Simulation summary

Crystal	Space group	Theory	Average volume per atom [Å³ per atom]
trigonal ScAgSe2	P-3m1, #164	HSE06	22
orthorhombic Sr2SnO4	Cmce, #64	r2SCAN	15